Relaxed structures from a DFT study of interstitial Cu at the As core of the 90° Shockley partial in AlAs (F-43m)

They can include metastable forms and reference structures, such as a clean host or a free molecule. Learned potentials proposed many of the starting structures, and made any amorphous part.

The defect in the dipole's cell (Al288As288Cu, charge -3), relaxed in r2SCAN:
577
Lattice="19.6482 -19.728 0.0167 22.0094 19.728 -0.0284 0 0 16.0645" pbc="T T T"
Al 22.75 -16.027 0.042
As 15.692 -13.554 0.036
As 22.643 -13.567 0.028
Al 18.013 -12.733 0.034
Al 24.928 -12.711 0.015
As 10.988 -10.277 0.033
As 17.978 -10.267 0.025
As 24.885 -10.27 0.011
Al 13.32 -9.432 0.016
Al 20.299 -9.449 0.02
As 27.18 -7.05 0.004
As 20.324 -6.988 0.018
Al 29.49 -6.299 0.015
Al 22.644 -6.162 0.012
Al 8.608 -6.131 0.03
Al 15.704 -6.145 0.015
As 29.489 -3.889 0.015
As 8.517 -3.673 0.036
As 15.831 -3.688 0.01
As 22.751 -3.704 0.012
As 36.232 -3.716 0.042
Al 31.738 -3.014 0.007
Al 3.822 -2.875 0.038
Al 18.188 -2.862 0.014
Al 25.075 -2.874 -0.001
As 18.551 -0.418 0.008
As 25.385 -0.424 -0.007
As 38.208 -0.41 0.047
Al 20.868 0.433 0.003
As 35.494 2.842 0.039
As 7.644 2.876 -0.003
As 21.205 2.884 0.002
As 14.416 3.024 -0.007
Al 30.645 3.562 0.016
Al 23.55 3.705 -0.006
Al 37.805 3.704 0.031
Al 16.698 3.778 0.003
As 30.663 6.07 0.003
As 16.76 6.222 0.001
As 23.649 6.169 0
Al 32.995 6.95 0.014
Al 19.058 7.024 0.001
Al 25.99 6.965 -0.003
As 26.009 9.436 0.001
As 19.064 9.477 0.004
Al 14.454 10.257 0.005
Al 21.371 10.289 0.002
Al 28.34 10.254 0.002
As 14.413 12.699 0.017
As 21.322 12.746 0.007
As 28.303 12.726 0.001
Al 16.69 13.563 0.011
Al 23.633 13.56 0.005
As 23.521 16.018 0.01
Al 18.854 16.863 0.017
As 20.46 -16.856 0.051
As 3.481 -0.424 0.113
Al 1.153 0.416 0.078
Al 7.942 0.401 0.058
Al 35.822 0.364 0.15
Al 13.971 0.628 0.26
Al 11.653 0.614 1.376
As 12.248 -3.577 1.875
As 10.981 2.94 1.936
As 19.186 -13.557 2.039
As 26.08 -13.528 2.005
Al 14.48 -12.767 2.041
Al 21.493 -12.738 2.033
As 14.474 -10.279 2.03
As 21.449 -10.279 2.026
As 28.344 -10.28 2.002
Al 23.755 -9.452 2.023
Al 30.662 -9.519 2.009
Al 9.83 -9.41 2.041
Al 16.808 -9.447 2.033
As 30.643 -7.098 2.008
As 16.843 -6.976 2.035
As 23.768 -6.999 2.019
As 9.837 -6.913 2.036
Al 19.179 -6.157 2.028
Al 26.08 -6.192 2.01
Al 32.907 -6.209 2.037
Al 12.183 -6.062 1.968
As 19.301 -3.694 2.033
As 26.15 -3.739 2.006
Al 21.641 -2.859 2.02
Al 28.46 -2.94 1.999
Al 14.686 -2.812 2
Al 35.092 -2.813 2.043
As 28.732 -0.489 1.975
As 21.949 -0.406 2.025
Al 17.523 0.424 2.042
Al 24.293 0.429 1.999
Al 39.334 0.42 2.038
As 31.793 2.717 2.039
As 4.249 2.866 2.027
As 17.776 2.885 2.013
As 24.691 2.876 2.008
Al 34.214 3.557 2.031
Al 20.084 3.718 2.017
Al 27.077 3.658 2.002
Al 6.507 3.754 1.983
Al 13.247 3.805 1.979
As 27.151 6.136 2.01
As 34.158 6.072 2.017
As 13.307 6.239 2.006
As 20.186 6.181 2.012
Al 29.503 6.933 2.017
Al 8.728 7.012 1.968
Al 15.611 7.015 2.01
Al 22.504 6.999 2.012
As 29.522 9.429 2.013
As 15.61 9.459 2.011
As 22.527 9.462 2.013
Al 17.904 10.288 2.012
Al 24.851 10.275 2.013
As 17.851 12.74 2.015
As 24.815 12.742 2.016
Al 20.147 13.564 2.014
Al 27.137 13.576 2.016
As 20.03 16.018 2.016
Al 22.32 16.847 2.013
As 22.015 19.303 2.027
As 17 -16.845 2.054
Al 19.302 -16.018 2.052
As 32.853 -3.765 2.054
As 5.04 -3.685 2.05
Al 7.361 -2.798 2.08
As 15.255 -0.417 2.074
As 34.542 -0.439 2.058
Al 31.131 0.293 2.086
Al 4.675 0.42 2.091
As 7.05 -0.347 2.204
As 11.793 -0.386 3.69
Al 11.195 -2.758 3.945
Al 35.841 0.371 3.943
As 15.696 -13.557 4.043
As 22.644 -13.569 4.039
Al 18.016 -12.735 4.043
Al 24.94 -12.743 4.028
As 10.992 -10.279 4.043
As 17.982 -10.272 4.037
As 24.888 -10.294 4.026
Al 20.301 -9.452 4.033
Al 27.192 -9.494 4.012
Al 13.313 -9.404 4.028
As 27.176 -7.061 4.015
As 20.329 -6.992 4.03
As 13.328 -6.911 4.008
Al 29.492 -6.332 4.007
Al 22.645 -6.161 4.025
Al 15.684 -6.12 4.04
Al 8.682 -6.016 4.048
As 29.479 -3.925 3.982
As 22.755 -3.704 4.023
As 36.241 -3.714 4.036
Al 3.797 -2.882 4.047
Al 25.076 -2.881 4.013
Al 18.159 -2.845 4.036
As 3.465 -0.427 4.045
As 25.356 -0.427 4.014
As 38.221 -0.409 4.038
Al 1.143 0.417 4.04
Al 27.686 0.368 3.952
As 28.223 2.808 4.026
As 35.499 2.846 4.023
As 14.334 2.874 3.975
As 21.214 2.886 4.026
As 7.581 3.011 4.017
Al 30.647 3.573 4.04
Al 16.633 3.704 4.013
Al 23.557 3.711 4.024
Al 37.81 3.703 4.019
Al 9.88 3.787 3.967
As 30.663 6.076 4.038
As 9.873 6.229 3.969
As 16.729 6.165 4.016
As 23.66 6.177 4.021
Al 32.999 6.95 4.02
Al 12.17 7.023 4.011
Al 19.033 6.995 4.02
Al 26.002 6.98 4.022
As 12.159 9.453 4.014
As 19.05 9.455 4.019
As 26.032 9.459 4.021
Al 14.458 10.263 4.015
Al 21.358 10.277 4.021
Al 28.366 10.295 4.022
As 14.419 12.702 4.016
As 21.311 12.736 4.021
As 28.364 12.788 4.019
Al 16.695 13.565 4.021
Al 23.621 13.553 4.021
As 23.502 16.011 4.02
Al 18.863 16.864 4.021
As 20.466 -16.853 4.055
Al 22.761 -16.026 4.052
As 15.78 -3.652 4.05
As 8.714 -3.498 4.058
Al 31.708 -3.03 4.095
As 18.53 -0.4 4.097
Al 14.088 0.4 4.051
Al 20.862 0.435 4.051
Al 8.062 0.613 4.296
As 31.25 -0.617 4.428
Al 10.378 0.608 5.405
As 28.951 -0.631 5.77
Al 14.529 -12.715 6.048
Al 21.495 -12.74 6.048
As 21.448 -10.28 6.042
As 28.343 -10.283 6.019
As 14.496 -10.242 6.034
Al 23.754 -9.455 6.031
Al 30.652 -9.496 6.035
Al 9.832 -9.41 6.05
Al 16.827 -9.433 6.043
As 30.631 -7.069 6.036
As 16.857 -6.971 6.035
As 23.765 -7.003 6.031
Al 19.189 -6.155 6.037
Al 26.079 -6.208 6.025
Al 12.183 -6.06 6.036
As 26.146 -3.759 6.016
As 5.012 -3.712 6.046
As 19.31 -3.698 6.031
As 12.24 -3.571 6.039
Al 28.47 -3.037 5.988
Al 21.647 -2.864 6.031
Al 35.095 -2.886 6.045
Al 7.322 -2.815 6.049
As 21.976 -0.415 6.037
As 34.854 -0.423 6.032
Al 24.292 0.43 6.019
Al 39.368 0.433 6.026
As 31.995 2.847 6.029
As 10.996 2.94 5.954
As 17.75 2.88 6.03
As 24.703 2.877 6.032
Al 13.28 3.74 5.993
Al 20.072 3.705 6.031
Al 27.089 3.661 6.037
Al 34.324 3.702 6.028
Al 6.502 3.751 6.049
As 27.157 6.138 6.035
As 13.302 6.191 6.008
As 20.178 6.171 6.028
As 34.218 6.173 6.03
Al 29.511 6.935 6.048
Al 8.727 7.006 5.987
Al 15.6 7.002 6.02
Al 22.499 6.989 6.03
As 29.524 9.431 6.034
As 15.606 9.45 6.021
As 22.522 9.453 6.029
Al 17.901 10.284 6.025
Al 24.845 10.265 6.029
As 17.854 12.737 6.025
As 24.803 12.73 6.027
Al 20.149 13.568 6.028
Al 27.123 13.559 6.022
As 20.038 16.025 6.026
Al 22.329 16.855 6.03
As 22.063 19.317 6.035
As 16.999 -16.838 6.056
Al 19.305 -16.019 6.06
As 19.187 -13.557 6.052
As 26.075 -13.53 6.05
As 9.838 -6.914 6.052
Al 32.925 -6.253 6.05
As 32.871 -3.826 6.073
Al 14.651 -2.786 6.079
As 6.764 -0.414 6.123
Al 4.492 0.408 6.09
Al 17.362 0.433 6.096
As 4.233 2.87 6.051
As 14.977 -0.339 6.203
Al 32.544 0.438 6.18
As 10.229 -0.405 7.7
As 25.49 -0.424 7.941
Al 27.945 0.356 7.875
Al 24.93 -12.709 8.044
As 24.889 -10.267 8.042
Al 27.2 -9.476 8.027
Al 13.33 -9.419 8.046
As 20.328 -6.982 8.048
As 27.191 -7.04 8.034
As 13.363 -6.944 8.023
Al 29.5 -6.258 8.041
Al 22.647 -6.159 8.041
Al 15.711 -6.138 8.046
As 29.516 -3.837 8.037
As 15.839 -3.681 8.042
As 22.762 -3.699 8.036
As 36.255 -3.722 8.049
Al 18.199 -2.857 8.049
Al 25.091 -2.869 8.021
Al 10.832 -2.786 7.955
As 18.572 -0.415 8.046
As 38.289 -0.404 8.042
Al 20.9 0.428 8.049
Al 35.964 0.438 8.022
As 28.327 2.803 8.012
As 7.642 2.878 8.031
As 21.211 2.883 8.041
As 35.53 2.889 8.044
As 14.415 3.024 8.027
Al 23.559 3.697 8.043
Al 37.842 3.725 8.041
Al 9.895 3.773 7.966
Al 16.696 3.78 8.038
As 30.697 6.063 8.049
As 9.865 6.215 7.993
As 16.758 6.223 8.033
As 23.652 6.163 8.04
Al 12.169 7.001 8.016
Al 19.056 7.027 8.035
Al 25.993 6.96 8.046
Al 33.017 6.973 8.041
As 12.157 9.438 8.021
As 26.01 9.433 8.041
As 19.063 9.48 8.035
Al 14.458 10.247 8.032
Al 21.369 10.292 8.036
Al 28.339 10.257 8.042
As 14.426 12.685 8.04
As 28.302 12.729 8.037
As 21.32 12.75 8.037
Al 16.701 13.552 8.034
Al 23.631 13.564 8.037
As 23.518 16.022 8.038
Al 18.876 16.86 8.034
As 20.454 -16.854 8.076
Al 22.747 -16.027 8.071
As 22.643 -13.567 8.058
As 15.712 -13.534 8.061
Al 18.03 -12.723 8.061
As 10.998 -10.26 8.062
As 17.986 -10.257 8.055
Al 20.306 -9.444 8.05
Al 8.609 -6.131 8.063
As 8.516 -3.673 8.069
Al 3.82 -2.872 8.068
Al 31.782 -2.949 8.078
As 31.589 -0.538 8.121
As 3.475 -0.421 8.14
Al 1.146 0.418 8.095
Al 7.939 0.402 8.091
Al 30.764 3.547 8.057
Al 13.97 0.629 8.297
Al 11.652 0.615 9.41
As 12.251 -3.574 9.907
As 26.079 -13.524 10.038
As 28.344 -10.271 10.035
Al 30.657 -9.492 10.044
As 30.638 -7.062 10.046
Al 26.043 -6.248 10.043
Al 12.187 -6.059 10
As 26.072 -3.822 10.041
Al 28.37 -3.067 10.04
Al 14.691 -2.809 10.032
As 28.215 -0.666 10.014
Al 24.425 0.395 10.022
As 10.979 2.941 9.969
As 17.775 2.887 10.045
As 24.735 2.856 10.036
Al 27.128 3.615 10.037
Al 20.084 3.719 10.05
Al 6.504 3.757 10.015
Al 13.245 3.807 10.012
As 27.174 6.106 10.039
As 13.306 6.241 10.039
As 20.184 6.182 10.045
As 34.231 6.183 10.05
Al 8.727 7.02 10.001
Al 15.61 7.014 10.043
Al 22.502 6.999 10.046
As 29.528 9.423 10.046
As 15.611 9.456 10.043
As 22.525 9.464 10.046
Al 17.904 10.288 10.044
Al 24.848 10.278 10.046
As 17.855 12.741 10.047
As 24.811 12.746 10.048
Al 20.149 13.567 10.046
Al 27.134 13.58 10.049
As 20.033 16.023 10.047
Al 22.324 16.851 10.045
As 17 -16.834 10.087
Al 19.306 -16.018 10.085
As 19.187 -13.558 10.071
Al 14.541 -12.706 10.074
Al 21.493 -12.745 10.066
As 21.441 -10.29 10.059
As 14.503 -10.233 10.062
Al 23.744 -9.473 10.055
Al 9.834 -9.406 10.075
Al 16.833 -9.421 10.066
As 16.857 -6.955 10.068
As 23.738 -7.031 10.052
As 9.84 -6.91 10.068
Al 32.929 -6.238 10.063
Al 19.193 -6.144 10.06
As 32.886 -3.807 10.075
As 5.035 -3.681 10.083
As 19.321 -3.683 10.064
Al 21.666 -2.85 10.051
Al 35.127 -2.91 10.072
Al 7.357 -2.797 10.113
As 15.261 -0.414 10.106
As 22.034 -0.404 10.05
As 35.026 -0.442 10.088
Cu 30.438 -0.313 10.138
Al 4.665 0.421 10.124
Al 17.532 0.424 10.075
Al 32.748 0.372 10.09
Al 39.358 0.438 10.068
As 32.045 2.795 10.065
As 4.244 2.868 10.06
Al 34.341 3.715 10.062
Al 29.522 6.923 10.052
As 22.028 19.308 10.058
As 7.042 -0.346 10.236
As 11.793 -0.387 11.721
Al 27.198 -9.481 12.049
As 13.333 -6.902 12.042
As 29.505 -3.849 12.046
Al 11.196 -2.758 11.976
As 14.333 2.874 12.005
As 21.223 2.882 12.05
As 7.579 3.012 12.049
Al 16.631 3.705 12.044
Al 23.57 3.696 12.04
Al 9.878 3.789 11.999
As 9.871 6.232 12.001
As 16.728 6.167 12.049
As 23.665 6.167 12.044
Al 12.167 7.028 12.041
Al 26.007 6.972 12.038
As 12.157 9.459 12.041
As 26.034 9.453 12.046
Al 14.461 10.256 12.05
Al 28.367 10.295 12.049
As 28.364 12.789 12.049
As 20.46 -16.852 12.095
Al 22.758 -16.026 12.088
As 22.644 -13.568 12.074
As 15.714 -13.54 12.083
Al 18.03 -12.726 12.081
Al 24.941 -12.74 12.063
As 10.999 -10.267 12.079
As 17.989 -10.263 12.071
As 24.893 -10.289 12.06
Al 13.322 -9.393 12.064
Al 20.306 -9.448 12.068
As 20.33 -6.988 12.065
As 27.187 -7.045 12.051
Al 29.498 -6.267 12.054
Al 22.646 -6.159 12.061
Al 15.691 -6.113 12.074
Al 8.682 -6.016 12.08
As 22.76 -3.702 12.062
As 36.262 -3.722 12.089
As 15.788 -3.647 12.082
As 8.713 -3.498 12.09
Al 31.77 -2.972 12.077
Al 3.793 -2.879 12.082
Al 25.085 -2.877 12.062
Al 18.17 -2.842 12.066
As 31.58 -0.552 12.123
As 3.458 -0.424 12.083
As 18.555 -0.398 12.121
As 25.427 -0.429 12.106
As 38.306 -0.404 12.101
Al 27.839 0.347 12.145
Al 1.134 0.419 12.087
Al 14.087 0.401 12.08
Al 20.898 0.428 12.065
Al 35.987 0.443 12.13
As 28.306 2.793 12.054
As 35.531 2.89 12.082
Al 30.747 3.532 12.061
Al 37.842 3.722 12.074
As 30.695 6.051 12.055
Al 19.031 6.997 12.051
Al 33.015 6.966 12.058
As 19.048 9.457 12.053
Al 21.356 10.28 12.053
As 14.429 12.691 12.053
As 21.308 12.74 12.056
Al 16.705 13.555 12.061
Al 23.618 13.557 12.054
As 23.498 16.015 12.057
Al 18.882 16.86 12.066
Al 8.059 0.614 12.327
Al 10.378 0.608 13.435
As 10.995 2.941 13.984
Al 13.28 3.74 14.023
Al 27.092 3.659 14.039
As 13.302 6.191 14.036
Al 8.727 7.007 14.021
As 16.997 -16.839 14.119
Al 19.304 -16.02 14.107
As 19.187 -13.557 14.093
As 26.075 -13.529 14.085
Al 14.526 -12.718 14.087
Al 21.495 -12.74 14.084
As 21.449 -10.28 14.077
As 28.342 -10.282 14.055
As 14.495 -10.244 14.069
Al 23.755 -9.453 14.065
Al 30.651 -9.493 14.064
Al 9.832 -9.412 14.084
Al 16.826 -9.435 14.077
As 30.63 -7.068 14.065
As 16.856 -6.972 14.069
As 23.766 -7.001 14.067
As 9.838 -6.915 14.085
Al 32.924 -6.253 14.078
Al 19.188 -6.156 14.071
Al 26.08 -6.2 14.06
Al 12.182 -6.06 14.07
As 26.153 -3.754 14.065
As 32.873 -3.83 14.079
As 5.012 -3.712 14.078
As 19.309 -3.699 14.066
As 12.241 -3.571 14.07
Al 28.469 -2.976 14.072
Al 21.646 -2.865 14.066
Al 35.095 -2.888 14.091
Al 7.322 -2.815 14.081
Al 14.651 -2.786 14.109
As 28.955 -0.583 14.132
As 21.973 -0.417 14.075
As 34.872 -0.425 14.108
Al 4.492 0.408 14.126
Al 17.364 0.432 14.114
Al 24.291 0.425 14.066
Al 32.552 0.429 14.068
Al 39.366 0.432 14.126
As 31.988 2.839 14.098
As 4.233 2.87 14.085
As 17.751 2.879 14.057
As 24.705 2.873 14.054
Al 20.073 3.704 14.052
Al 34.317 3.697 14.094
Al 6.502 3.752 14.082
As 27.157 6.136 14.05
As 20.179 6.17 14.056
As 34.216 6.169 14.071
Al 29.512 6.929 14.051
Al 15.6 7.004 14.055
Al 22.5 6.987 14.051
As 29.524 9.427 14.055
As 15.605 9.452 14.06
As 22.522 9.452 14.056
Al 17.9 10.284 14.062
Al 24.845 10.264 14.053
As 17.853 12.737 14.071
As 24.803 12.729 14.056
Al 20.148 13.568 14.068
Al 27.123 13.558 14.052
As 20.036 16.025 14.078
Al 22.328 16.855 14.074
As 22.061 19.317 14.094
As 6.763 -0.414 14.156
As 14.979 -0.34 14.229
As 10.23 -0.405 15.73
As 31.402 -0.615 15.899
Al 10.833 -2.786 15.985
Al 27.748 0.348 16.015
As 28.227 2.805 16.05
Al 9.897 3.771 15.998
As 9.867 6.213 16.024
Al 12.172 6.996 16.045
As 12.159 9.432 16.046
Al 27.194 -9.484 16.063
As 13.357 -6.955 16.057
